DFT results

Formula  System  Functional  Remark  Result
gas-phase reaction Y(EtCp)3 + HF → Y(EtCp)2F + EtCpH  -  ωB97M-V//PBE0-D3(BJ)  not checked against measurements  reaction enthalpy at 298 K -47.4 kJ mol⁻¹; Gibbs free energy of reaction at 298 K and 1 bar -64 kJ mol⁻¹; Gibbs free energy of reaction at 500 K and 1 bar -75 kJ mol⁻¹; Gibbs free energy of reaction at 700 K and 1 bar -86 kJ mol⁻¹
gas-phase reaction AlH3 + HF → AlH2F + H2  -  ωB97M(2)//PBE0-D3(BJ)  -  reaction enthalpy at 298 K -173.6 kJ mol⁻¹
the gas-phase reaction InMe2(NEt2) → InHMe2 + EtN=CHMe  -  ωB97M(2)//PBE0-D3(BJ)  not checked against measurements  reaction enthalpy at 298 K 94.0 kJ mol⁻¹
vapor-phase reaction between Cu(dmap)2 and a free H atom that yields Cu(CH3N(CH2)CH2CH(CH3)O)(dmap) and H2  dmap: 1-dimethylamino-2-propoxide  PW6B95-D3(BJ)//ωB97X-D3(BJ)  the same calculation in ωB97M-V missed its lab check on transition metals' reaction enthalpies  enthalpy of reaction at 298 K -115.5 kJ mol⁻¹
gas-phase reaction CH2CHNH2 → CH2CH + NH2  -  ωB97M-V//PBE0-D3(BJ)  not checked against measurements  reaction enthalpy at 298 K 432.9 kJ mol⁻¹
the gas-phase reaction Ir(allyl)(chd) + NH3 → Ir(NH2)(chd) + propene  chd: 1,3-cyclohexadiene  ωB97M(2)//PBE0-D3(BJ)  not checked against measurements  reaction enthalpy at 298 K 54.6 kJ mol⁻¹
gas-phase reaction SiH3I → SiH2I + H  -  rev-vdW-DF2//PBE0-D3(BJ)  not checked against measurements  reaction enthalpy at 298 K 362.8 kJ mol⁻¹
gas-phase reaction MoOI4 → MoI4 + O  -  rev-vdW-DF2//PBE0-D3(BJ)  not checked against measurements  reaction enthalpy at 298 K 536.8 kJ mol⁻¹
the gas-phase reaction CH3CH(CH3)NCHCHNH → CH3CHCH3 + NHCHCHN  -  RPBE//PBE0-D3(BJ)  not checked against measurements  reaction enthalpy at 298 K 269.9 kJ mol⁻¹
gas-phase reaction MoCpH(CO)3 + H2 → MoH2(CO)3 + CpH  -  CCSD(T)//PBE0-D3(BJ)  not checked against measurements  reaction enthalpy at 298 K 331.6 kJ mol⁻¹
the gas-phase abstraction Si2H6 + Br → SiH3SiH2 + HBr  -  PBE0-D3(BJ)//ωB97X-D3(BJ)  -  enthalpy of reaction at 298 K -3.0 kJ mol⁻¹
gas-phase reaction TeH(OMe) → TeH2 + HCHO  -  ωB97M(2)//PBE0-D3(BJ)  not checked against measurements  reaction enthalpy at 298 K 22.8 kJ mol⁻¹
the gas-phase reaction MoOCl → MoO + Cl  -  r2SCAN-D4//PBE0-D3(BJ)  -  reaction enthalpy at 298 K 464.5 kJ mol⁻¹
gas-phase reaction Zn(iPr-amd)(C2H5) → Zn(CH3CH(CH3)NC(CH3)NH)(C2H5) + CH3CHCH2  iPr-amd: N,N'-diisopropylacetamidinate  rev-vdW-DF2//PBE0-D3(BJ)  not checked against measurements  reaction enthalpy at 298 K 74.8 kJ mol⁻¹
gas-phase reaction AlMe2(OEt) → AlHMe2 + MeCHO  -  CCSD(T)//PBE0-D3(BJ)  not checked against measurements  reaction enthalpy at 298 K 204.3 kJ mol⁻¹
the gas-phase reaction Al(iPr-amd)Cl2 → Al(iPr-amd)Cl + Cl  iPr-amd: N,N'-diisopropylacetamidinate  PBE0-D3(BJ)  not checked against measurements  reaction enthalpy at 298 K 511.3 kJ mol⁻¹; ΔS_reaction (T = 298 K, P = 1 bar) 139 J/(mol K)